The (110) surface plane of TiNbGe4 (space group No. 22) (6.5 Å thick) was studied in r2SCAN, where its work function φ equals 4.52 eV.

Within r2SCAN, the (100) surface plane of Ti5NbN6 (space group No. 12) (9.0 Å thick) is found to have a work function φ of 3.14 eV.

Within PBEsol, the (110) surface plane of B2 GaCo (space group No. 221) (4.1 Å thick) is found to have a work function φ of 4.83 eV.

The (10-10) surface plane of Zr2AlN MAX phase (8.4 Å thick) was studied in PBEsol, where its work function φ equals 3.93 eV.

The (001) surface of β-FeB (space group Pnma) (6.0 Å film) was studied in PBE, where its work function φ equals 4.66 eV. In experiments on FeB (Pnma), the work function is 3.6 eV.

Within PBE, the (110) surface plane of Heusler FeCo2Si (7.8 Å thick) is found to have a work function φ of 4.83 eV.

Within r²SCAN+SOC, the (001) surface plane of ThPd (space group No. 62) (11.6 Å thick) is found to have a work function φ of 3.02 eV.

Within r2SCAN, a (11-20)-oriented film of TaB2 (approx. thickness 9 Å, Mo instead of the outermost Ta) is found to have a work function φ of 5.26 eV.

Within PBE, the (11-20) surface of L11 PtCu (space group R-3m) (5.5 Å film) is found to have a work function φ of 5.08 eV.

The (001) surface plane of B20 NiSi (space group No. 198) (4.5 Å thick) was studied in LDA, where its work function φ equals 4.94 eV. In experiments on NiSi (Pnma), the work function is 4.82 eV.

The (010) surface plane of α-ZrSi (space group No. 62) (5.7 Å thick) was studied in PW91, where its work function φ equals 3.76 eV.

Within LDA, a (10-10)-oriented film of Ta2NbP3 (approximately 10 Å in thickness, {11-20}-oriented in the parent hexagonal frame, tungsten in place of the outermost tantalum) is found to have a work function φ of 4.57 eV.